Calculated properties

| Compound | Space group | Case | Functional | Lowest optical phonon frequency at Γ (imaginary shown as negative) [cm⁻¹] |
|---|---|---|---|---|
| Ta6NiPt3 | Amm2 | -0.75% biaxial strain in the (100) plane | PET-OMat-S (machine-learned potential) | 50.00 |
| InAl4BAs6 | P3m1 | - | GFN1-xTB (tight binding) | -34.21 |
| WRu3 | Pm-3m | - | HSE03 | 100.7 |
| Cu8Ga | I4/mmm | - | DFT (r2SCAN) | 138.0 |
| K2CdF6 | Fm-3m | - | hybrid DFT (HSE06) | -249.1 |
| Ga4Te3Se | P3m1 | at 6 GPa | optPBE-vdW | 30.99 |
| Na4ZnAs2 | R-3m | - | DFT (PBEsol) | 35.08 |
| SnGeSi | P-3m1 | +1.8% shear strain between [11-20] and [1-100] | DFT (r2SCAN) | 43.85 |